Computed values

Calculations on O3 on hydroxyl-covered rutile SnO2 (110) with μ1-OH and bridging OH densities of 4.7 and 4.7 nm⁻², respectively (coverage 0.78 per nm², intact) with r²SCAN+rVV10 yield a length of the shortest O-H···O H-bond, measured from the surface H atom to the acceptor of 2.25 Å and a largest Δr(O–O) upon adsorption of 0.003 Å.
Calculations on 1,3-diisopropyltriazene adsorbed on hydroxylated α-Al2O3(0001), with 15.3 bridging OH per nm² (coverage 0.73 per nm², intact) with r²SCAN+rVV10 yield a shortest H···O hydrogen-bond distance (adsorbate N-H donor) of 1.84 Å, a largest Δr(N–N) upon adsorption of -0.023 Å and a maximum adsorption-induced N–H bond length change of 0.018 Å.
With r²SCAN+rVV10, we obtain for MeOH adsorbed on amorphous SiO2 with 4.1 Si-CH3 per nm² (coverage 0.69 per nm², intact) (remark: one small patch, and a learned potential made the glass) a minimum H···O distance of the O–H···O hydrogen bonds donated by the adsorbate of 2.10 Å, a maximum adsorption-induced C–H bond length change of 0.011 Å, a maximum adsorption-induced O–H bond length change of 0.004 Å and a maximum adsorption-induced C–O bond length change of -0.003 Å.
With r²SCAN+rVV10, we obtain for EtOH adsorbed on GaN(0001), with OH on three in four of the top Ga atoms and H2O on the rest (coverage 0.95 per nm², intact) (remark: the slab has an unscreened polarization field; the surface is metastable, as it has a lower form) a length of the shortest O-H···O H-bond, measured from the surface H atom to the acceptor of 1.41 Å, a maximum adsorption-induced O–H bond length change of 0.038 Å and a maximum adsorption-induced C–O bond length change of 0.013 Å.
With r²SCAN+rVV10, we obtain for H2O on β-Si3N4(0001) terminated by 6.0 Si-H plus 6.0 NH per nm² (coverage 0.67 per nm², intact) a shortest H···N hydrogen-bond distance (adsorbate O-H donor) of 2.09 Å and a maximum adsorption-induced O–H bond length change of 0.015 Å.
Calculations on SiH3(NMe2) adsorbed on amorphous Si2N2O with 1.7 NH2, 3.4 OH and 3.4 NH per nm² (coverage 0.85 per nm², intact) with r²SCAN+rVV10 (remark: one small patch, and a learned potential made the glass; the surface is metastable, as it has a lower form) yield a length of the shortest N-H···N H-bond, measured from the surface H atom to the acceptor of 2.03 Å, a maximum adsorption-induced Si–N bond length change of 0.015 Å and a maximum adsorption-induced C–N bond length change of 0.011 Å.
Calculations on Si(OEt)4 adsorbed on Si(100)-(2×1), with one OH and one H on each dimer, and every OH on the same side of the row (coverage 0.85 per nm², intact) with r²SCAN+rVV10 yield a length of the shortest O-H···O H-bond, measured from the surface H atom to the acceptor of 1.75 Å, a maximum adsorption-induced C–O bond length change of 0.021 Å and a maximum adsorption-induced Si–O bond length change of 0.010 Å.
With r²SCAN+rVV10, we obtain for SiH(NMe2)3 adsorbed on TiN(111), with a full layer of O in the places of the next N, and H on one O in three (coverage 1.08 per nm², intact) (remark: an idealized termination) a shortest O-H···N hydrogen bond length, from surface H to acceptor N of 1.59 Å, a maximum adsorption-induced Si–N bond length change of 0.055 Å and a maximum adsorption-induced C–N bond length change of 0.031 Å.
With r²SCAN+rVV10, we obtain for ZrCp(NMe2)3 adsorbed on hydroxylated monoclinic HfO2(-111), with 2.3 terminal OH, 2.3 bridging OH and 2.3 H2O per nm² (coverage 0.76 per nm², intact) a shortest O-H···N hydrogen bond length, from surface H to acceptor N of 1.98 Å, a maximum adsorption-induced Zr–C bond length change of -0.045 Å, a maximum adsorption-induced Zr–N bond length change of 0.044 Å and a maximum adsorption-induced C–N bond length change of 0.012 Å.
With r²SCAN+rVV10, we obtain for SiMe3(OH) adsorbed on hydroxylated anatase TiO2(001), with 4.7 terminal OH per nm² (coverage 0.78 per nm², intact) (remark: the real surface's reconstruction is left out) a length of the shortest O-H···O H-bond, measured from the surface H atom to the acceptor of 1.54 Å, a maximum adsorption-induced O–H bond length change of 0.021 Å and a maximum adsorption-induced Si–O bond length change of 0.017 Å.
With r²SCAN+rVV10, we obtain for HCl on AlN(0001) with the top Al atoms 75% OH- and 25% H2O-covered (coverage 1.00 per nm², intact) (remark: the slab has an unscreened polarization field; the surface is metastable, as it has a lower form; at best metastable, as a reacted form is lower in r2SCAN+rVV10) a shortest H···O hydrogen-bond distance (adsorbate Cl-H donor) of 1.96 Å and a maximum adsorption-induced Cl–H bond length change of 0.015 Å.
With r²SCAN+rVV10, we obtain for SiMe2(NMe2)2 adsorbed on Si0.5Ge0.5(100), with OH on each dimer's Si and H on its Ge, on alternate sides of the row (coverage 0.82 per nm², intact) (remark: one random arrangement of the alloy) a shortest O-H···N hydrogen bond length, from surface H to acceptor N of 1.62 Å, a maximum adsorption-induced Si–N bond length change of 0.048 Å and a maximum adsorption-induced C–N bond length change of 0.019 Å.